Calculated properties

According to RPBE//rev-vdW-DF2, the surface reaction O2(ad) → 2 O(ad) on Rh(111) with coadsorbed CH2CHCH2 (2.0 nm⁻²) (slab area 1.01 × 10⁻¹⁴ cm² per cell) (remark: the clean surface's value is doubtful) has an energy of the transition state less that on the clean surface, both relative to the gas of -0.05 eV.

At the r²SCAN+rVV10 level, CH3F on H-terminated Si0.5Ge0.5(100)-(2×1), with one H per dimer atom (molecular adsorption, coverage 0.82 nm⁻²) (remark: not checked against measurements; one random arrangement of the alloy) shows an adsorption energy (negative if bound) of -0.25 eV.

At the r²SCAN level, an O atom (bonded to 1 In and 3 Zn; 3.11 Å from the defect) at interstitial H (charge -1; as a hydroxyl; nearest metals Zn at 2.3 Å, In at 2.6 Å, In at 2.8 Å, Zn at 2.9 Å and In at 2.9 Å) in In-Ga-Zn oxide (amorphous, 5:1:6 metal atomic ratio) (remark: such values missed their lab check; a learned potential made the glass; it may ionize in a larger cell; metals trap two of the electrons, and in HSE06 such forms are almost never as stable as charge +1) shows a quadrupole coupling C_Q of ¹⁷O of -3.25 MHz and a field-gradient asymmetry η of 0.84.

At the HSE06-D3(BJ)//r²SCAN+rVV10 level, the reaction Si-H* + GaMe3 → Si-GaMe2* + CH4 (ligand exchange on a hydrogen-ended surface) on Si(111) slab whose topmost Si atoms each carry one H (simulation box cross-sectional area: 1.15 nm2) (remark: not checked against measurements) shows an activation barrier (from the adsorbed state) of 1.18 eV, a transition-state energy (relative to the separated reactants) of 0.67 eV, a reverse barrier (from the adsorbed products) of 1.88 eV and an overall barrier (largest rise from any state to a later one, desorption included) of 1.18 eV.

According to r²SCAN, polar orthorhombic (Pca21) HfO2 with Sc on 6.25% of the cation sites and compensating vacancies on 1.56% of the O sites ((111) film at -2% biaxial strain, one quasi-random Hf30Sc2O63 cell, single domain, axis 1 the long one and 3 along the polarization as counted from fluorite) (remark: not checked against measurements) has a piezoelectric constant e33 of -1.32 C/m², a piezoelectric constant e31 of -1.10 C/m², a piezoelectric constant e32 of -1.37 C/m², a piezoelectric constant e15 of -0.14 C/m² and a piezoelectric constant e24 of 0.66 C/m².

According to ωB97X-D3(BJ), gaseous In(MeCp)Me⁻ (singlet, rearranged, anion of: methyl(methylcyclopentadienyl)indium) has a Hirshfeld charge on the In atom of 0.10 e.

According to r²SCAN + Boltzmann transport with a constant mean free path, Li2Sr3 (space group P42/mnm) (r2SCAN structure) (remark: this method missed its lab check; the structure isn't fully relaxed; the mean Hall coefficient's sign depends on the scattering that is assumed; the bands' parts of the mean Hall coefficient nearly cancel, so unequal scattering could change even its sign) has an ordinary weak-field Hall coefficient at 295 K (negative if electron-like) (field along a) of 8.86 ×10⁻¹⁰ m³/C, an ordinary weak-field Hall coefficient at 295 K (negative if electron-like) (field along c) of -10.4 ×10⁻¹⁰ m³/C and an ordinary weak-field Hall coefficient at 295 K (negative if electron-like) (averaged over directions) of 2.43 ×10⁻¹⁰ m³/C.

According to r²SCAN, vacancy-mediated migration of Al in NbN (space group P-6m2) (substitutional on the Nb site, paired with V_Nb) has a Bader charge of Al (in the lowest state) of 2.42 e, a magnetic moment of Al (in the lowest state) of 0.01 μB, a relaxation volume (in the lowest state) of -3.3 Å³ and a shortest Al-N distance (in the lowest state) of 1.82 Å.

According to detailed balance with unit sticking on optB88-vdW//rev-vdW-DF2, adsorbed IrI3 on Al/Ir-terminated IrAl(110) (remark: the same calculation in rev-vdW-DF2 missed its lab check on binding energies; some starts fell apart, so it may be short-lived) has a log10 of the desorption rate constant in s⁻¹ (200 °C) of -40.8, a log10 of the desorption rate constant in s⁻¹ (300 °C) of -30.4 and a log10 of the desorption rate constant in s⁻¹ (400 °C) of -23.2.

According to ωB97M-V//PBE0-D3(BJ), the gas-phase reaction NbBr4 → NbBr3 + Br (remark: not checked against measurements) has a reaction enthalpy at 298 K of 321.0 kJ/mol.

At the HSE06 on r²SCAN geometries level, an In atom (with a share of the trapped electrons; neighbours O at 2.11, 2.13 and 2.17 Å; nearest metal Zn at 2.63 Å; 1.23 Å from the defect) at an O vacancy (charge 0; the missing O was bonded to 1 In and 2 Zn; nearest metals In at 1.2 Å, Zn at 2.3 Å, Zn at 2.4 Å, In at 3.0 Å and Zn at 3.1 Å) in In-Ga-Zn oxide (amorphous, 2:1:3 metal atomic ratio) (remark: such values missed their lab check, which had only other elements; a learned potential made the glass; includes a lasting rearrangement of the glass; the sign means little, as η is near 1) shows a quadrupole coupling C_Q of ¹¹⁵In of -192 MHz and a field-gradient asymmetry η of 0.92.

According to r²SCAN-D4//ωB97X-D3(BJ), the gas-phase dissociative ionization e⁻ + MgCl(NMe2) → Mg(NMe2)⁺ + Cl + 2 e⁻ (remark: not checked against measurements; a ground state's spin is unsure) has a thermochemical threshold energy at 0 K of 11.47 eV.

According to optB88-vdW//rev-vdW-DF2, the reaction AlCl3* → AlCl2* + Cl* on Al-terminated Al3Ta(110) (remark: this method puts whole depositions too far uphill) has a reaction energy (each species adsorbed separately) of 0.50 eV.

At the transition-state theory on rev-vdW-DF2//r²SCAN+rVV10 level, tetrakis(dimethylamido)hafnium adsorbed on a full inhibitor layer of acetic acid (bound by AcOH + OH* → C2H3O2* + H2O; 4.1 per nm²) on amorphous MoO3 with 4.1 OH per nm² (a model of molybdenum's native oxide) (1.46 nm² cell) (remark: not checked against measurements; a structure isn't fully relaxed; includes a rearrangement of the surface; one patch of a glass that a learned potential made; the reference layer relaxed to a lower form; with estimated vibrations) shows a Arrhenius activation energy of molecular desorption (250 °C) of 0.95 eV, a log10 of the rate constant of molecular desorption in s⁻¹ (150 °C) of 8.6, a log10 of the rate constant of molecular desorption in s⁻¹ (250 °C) of 10.8 and a log10 of the rate constant of molecular desorption in s⁻¹ (350 °C) of 12.2.

At the r²SCAN ΔSCF level, an O atom (neighbours Ga at 2.04 Å (which has 5 O), In at 2.08 Å (5 O), Zn at 2.17 Å (5 O), In at 2.21 Å (5 O); 3.84 Å from the defect) at an O vacancy holding one H (charge +1; as H on metal; the missing O was bonded to 2 In and 1 Ga; nearest metals Ga at 1.9 Å, In at 2.3 Å, In at 2.6 Å, Zn at 2.8 Å and In at 3.1 Å) in InGaZnO4 quenched into the amorphous state at 270 K ps⁻¹ (remark: not checked against measurements; a learned potential made the glass; without the cell's charged background, about 0.2 eV higher per unit of positive charge) shows a core-level O 1s binding-energy shift (relative to its element's mean in the defect-free film) of -0.03 eV.

At the PBE0-D3(BJ) level, the gas-phase reaction Al(CH3)ClF → Al(CH3)F + Cl (remark: not checked against measurements) shows a reaction enthalpy at 298 K of 487.3 kJ/mol and a reaction entropy at 298 K and 1 bar of 129 J/(mol K).

According to r²SCAN on r²SCAN+rVV10 geometries, one HCl molecule in SiO2 (amorphous, densified) (remark: not checked against measurements; the glass is a bond-switching model; for the intact gas, which may also react with the glass) has a solution energy at the lowest site (from the free gas, negative if bound, median over 5 cells) of 0.24 eV.

At the B2GP-PLYP-D3(BJ)//ωB97X-D3(BJ) level, gaseous MoCp2 (name: bis(cyclopentadienyl)molybdenum) (remark: the singlet is spin-contaminated, so the true gap is probably about twice this) shows an electronic energy of the singlet relative to the triplet of 0.22 eV.

At the HSE06 level, the point defect Cr_Si in ordered Ge0.25Si0.75 (space group P-4m2) (ordered alloy, 2g site coordinated by 2 Si and 2 Ge, mean distance 2.38 Å) (remark: this method missed its lab check on levels) shows an emission width at 300 K (hole capture at charge -1) of 0.22 eV.

At the r²SCAN+rVV10 level, dicarbonyl(methylcyclopentadienyl)(nitrosyl)molybdenum adsorbed on clean Ru(0001) (1.01 nm² of surface per supercell) shows a change in the cell's dipole moment on adsorption (positive if its positive end points outward) of 0.61 e Å, a change in work function on adsorption of -1.12 eV, a zero-point correction to the adsorption energy of -0.03 eV and a harmonic entropy of adsorption (250 °C, 1 bar) of -256 J/(mol K).

According to optB88-vdW//rev-vdW-DF2, Mo(cyclo[CCHCHCHCH])Cp adsorbed on Si-terminated Mo3Si(110) (remark: the same calculation in rev-vdW-DF2 missed its lab check) has a formation energy (against Mo(s), CH4(g) and H2(g)) of 9.72 eV.

According to HSE06, Rb3Cu8S6 (space group C2/m) (structure optimized with r2SCAN, axes chosen so that a > c > b) has a product ρλ of resistivity and mean free path (constant mean free path, from the conductivity's mean over directions) of 51.0 ×10⁻¹⁶ Ω m².

At the transition-state theory on r²SCAN+rVV10 (no better than guessing on published processes) level, the initial uptake of bis(ethylcyclopentadienyl)ruthenium after the inhibitor 3-hexyne (100 Pa; a layer with a one-molecule gap in each cell wherever it stays) on bare Co(0001) vs. methylated amorphous SiO2 standing in for SiOCH, σ(Si-CH3) = 2.8 nm⁻², σ(OH) = 1.4 nm⁻² (precursor gas at 10 Pa) (remark: this method missed its lab check on sticking probabilities; first steps on ideal surfaces, not a film's selectivity; one patch of a glass that a learned potential made; the slab may have a lower form; this approach missed its lab check on selectivity; uptake on Co(0001) is rough; uptake on SiOCH may be too high) shows a log10 of the uptake rate on Co(0001) over that on SiOCH (250 °C) of 11.8 and a log10 of the uptake rate on Co(0001) over that on SiOCH (350 °C) of 9.1.

According to r²SCAN+rVV10//rev-vdW-DF2, AlCpCl2 adsorbed on Al/Rh-terminated RhAl(110) (remark: the same calculation in rev-vdW-DF2 missed its lab check on binding energies) has a harmonic free energy of adsorption at 10 Pa (200 °C) of -1.55 eV, a harmonic free energy of adsorption at 10 Pa (300 °C) of -1.25 eV and a harmonic free energy of adsorption at 10 Pa (400 °C) of -0.95 eV.

According to RPBE on r²SCAN geometries, Cu interstitial in a-Zr61Ni39 (initially placed in the largest voids and relaxed, averaged over sites) (remark: not checked against measurements; a learned potential made the glass; some hops end in hardly any well) has a solution energy at the easiest hop's saddle (against bulk Cu) of 0.64 eV.

According to PBEsol on r²SCAN geometries, an extra aluminum atom in organosilicate glass (SiCOH) with one methyl group per three Si (charge state 0, ground-state site in each structural model, averaged over models) (remark: not checked against measurements; the glass is a bond-switching model) has a solution energy (against bulk Al) of 2.29 eV and a solution energy (against a free Al atom) of -1.52 eV.

At the r²SCAN+rVV10 level, the reaction MoF6 → MoF4* + F* + F* on bare Mo(110) (1.12 nm² cell) (remark: not checked against measurements) shows a reaction energy (from the separated reactants to the adsorbed products, with the surface annealed) of -6.16 eV.

At the HSE06 on r²SCAN geometries level, an O atom (bonded to 1 In and 2 Ga at 1.83 to 2.26 Å) in In-Ga-Zn oxide (amorphous, 1:3:2 metal atomic ratio) (quenched, defect-free, sample ID 7) (remark: such values missed their lab check; a learned potential made the glass) shows a quadrupole coupling C_Q of ¹⁷O of 5.82 MHz.

According to PBE0-D3(BJ)/SMD//B3LYP-D4 with no outer waters, the aqueous conversion of [Cu(CH4N2O)(H2O)2]⁺ (distorted T-shaped, singlet, ligand bound by 1 carbonyl O) to [Cu(CH4N2O)(H2O)]⁺ (linear, singlet, ligand bound by 1 carbonyl O) (balanced by liquid water; ligand, in any protonation state: urea) (remark: not checked against measurements) has a standard Gibbs energy change at 25 °C of -4.9 kJ/mol.

At the r²SCAN level, vacancy-mediated migration of Ag in Ta2C (space group P-3m1) (Ta-substitutional, in a pair with V_Ta, rich limits at Δμi = 0 or zero vacancy formation energy, whichever is reached first, without other compounds) (remark: this method missed its lab check; diffusion in real samples may be far faster) shows an activation energy of diffusion with equilibrium vacancies (Ta-rich) of 8.03 eV and an activation energy of diffusion with equilibrium vacancies (C-rich) of 6.93 eV.

At the PBEsol + Boltzmann transport level, CrB-type YSi (remark: the same calculation in r2SCAN missed its lab check) shows a phonon-limited resistivity at 373 K (along a) of 86.4 μΩ cm, a phonon-limited resistivity at 373 K (along b) of 45.7 μΩ cm, a phonon-limited resistivity at 373 K (along c) of 14.6 μΩ cm and a phonon-limited resistivity at 373 K (averaged over directions) of 29.5 μΩ cm.

At the B2GP-PLYP-D3(BJ)//ωB97X-D3(BJ) level, electron ionization of gaseous Si(SiH3)2 with neutral loss of Si(SiH3) to leave SiH3⁺ and 2 free electrons (remark: not checked against measurements) shows a thermochemical threshold energy at 0 K of 10.66 eV.